Simulation summary

monoclinic AlGa<sub>2</sub>BP<sub>4</sub> (space group Pm, No. 6)
functional: PBEsol0
remark: doubtful: it includes the strain energy of another functional's geometry
ΔH<sub>mix</sub> relative to GaBP<sub>2</sub> (Pmc21) and GaAlP<sub>2</sub> (Pmc21): 71.33 meV atom⁻¹